VNiKF6 (No. 74) by PBE+U => volume 16 Å³/atom
monoclinic aluminum niobate, -0.5% uniaxial strain along [100] by PET-OMat-S+D3(BJ) (machine-learned potential) => volume 12 Å³/atom